Computed values

Q: What does PBEsol give for the (100) surface of AlSb (P42/mnm) (7.5 Å film)?
A: The surface energy is 0.17 J/m2.

Q: What does PET-OMat-S (machine-learned potential) give for the (001) surface of LaRuIn4 (Pmma) (7.4 Å film)?
A: The surface energy is 0.76 J/m2.

Q: What does LDA give for a (110)-oriented tetragonal InSn surface (No. 141) (3.4 Å film) (remark: doubtful: it includes the strain energy of another functional's geometry)?
A: The surface energy is 0.64 J/m2.

Q: What does HISS give for a (100)-oriented tetragonal HfVGa surface (No. 129) (9.2 Å film) (remark: doubtful: it includes the strain energy of another functional's geometry)?
A: The surface energy is 2.46 J/m2.

Task: estimate the PET-OMat-S (machine-learned potential) result for a (100)-oriented O'3-sodium nickel oxide surface (5.0 Å film).
Answer: surface energy 1.06 J/m2

Task: estimate the LDA result for a (100)-oriented tetragonal YNiCuSi₂ surface (No. 119) (11.8 Å film) (remark: doubtful: it includes the strain energy of another functional's geometry).
Answer: surface energy 2.08 J/m2

Q: What does r2SCAN give for a (110)-oriented tetragonal TiNi₃Zn₂ surface (No. 123) (3.8 Å film)?
A: The surface energy is 1.75 J/m2.

Task: estimate the HSE06 result for a (11-20)-oriented rhombohedral AlBAs₂ surface (No. 160) (7.3 Å film) (remark: doubtful: it includes the strain energy of another functional's geometry).
Answer: surface energy 0.63 J/m2

Q: What does PET-OMat-S (machine-learned potential) give for a (001)-oriented monoclinic Ag₃TeS₃ surface (No. 11) (8.1 Å film)?
A: The surface energy is 0.22 J/m2.

Task: estimate the r2SCAN result for the (010) surface of Pt5In (Cmmm) (6.0 Å film).
Answer: surface energy 1.94 J/m2

Q: What does LDA give for a (010)-oriented monoclinic Pb₃S₂Se surface (No. 15) (6.3 Å film) (remark: doubtful: it includes the strain energy of another functional's geometry)?
A: The surface energy is 0.78 J/m2.

Q: What does vdW-DF-C09 give for a (100)-oriented tetragonal V₇Cr surface (No. 139) (10.4 Å film) (remark: doubtful: it includes the strain energy of another functional's geometry)?
A: The surface energy is 3.08 J/m2.

Task: estimate the r2SCAN result for a (110)-oriented cubic AgCd surface (No. 221) (7.0 Å film).
Answer: surface energy 0.78 J/m2

Q: What does HSE06 give for a (100)-oriented tetragonal Ti₅Au₂Al surface (No. 139) (6.0 Å film) (remark: doubtful: it includes the strain energy of another functional's geometry)?
A: The surface energy is 1.82 J/m2.

Q: What does HISS give for a (110)-oriented tetragonal Y₃PdCu₂ surface (No. 123) (4.9 Å film) (remark: doubtful: it includes the strain energy of another functional's geometry)?
A: The surface energy is 1.05 J/m2.

Q: What does TM give for the (100) surface of PtB (I4/mmm) (7.6 Å film) (remark: doubtful: it includes the strain energy of another functional's geometry)?
A: The surface energy is 2.34 J/m2.